DFT results

According to r2SCAN+rVV10, rhombohedral Ba$_{2}$AuAt (R$\bar{3}$m) has a colour CIELAB (L*) of 59, a colour CIELAB (a*) of -6, a colour CIELAB (b*) of 34 and a colour CIELAB (C*) of 35.